DFT results

Within HISS, an O vacancy near the interface of amorphous SiO2 on amorphous InGaZnO4 (model 2) (3.2 Å into the amorphous InGaZnO4 from interface 1, at a site bonded to 2 Ga + 1 Zn) (remark: one site in one model; the glass itself may hold the carrier; a nearby site is lower; a lower state of another sort isn't counted; not converged with the cell's size; a lower structure may be missing; the same calculation in HSE06 missed its lab check) is found to have a defect level (+2/0) above EV of a-InGaZnO4 of 2.73 eV.

an O vacancy with 2 N in place of 2 O beside it near the interface of amorphous Al2O3 on amorphous InGaZnO4 (distance from interface 1 into the amorphous InGaZnO4: 0.2 Å) was studied in TASK (remark: one site in one model; one charge is only metastable; the defect moves or rebonds away from this site; includes a wider rearrangement of the stack; an unsure charge correction; the same calculation in HSE06 missed its lab check), where its defect level (+4/+3) above EV of a-InGaZnO4 equals 2.52 eV.

near-interface oxygen vacancy in a-HfO2/a-InGaZnO4 (layer: amorphous InGaZnO4, distance from interface 1: 4.0 Å, bonded atoms: 3 Ga) was studied in TASK (remark: one site in one model; a metastable level in HSE06; not converged with the cell's size; the same calculation in HSE06 missed its lab check), where its defect level (+1/0) above EV of a-InGaZnO4 equals 1.39 eV.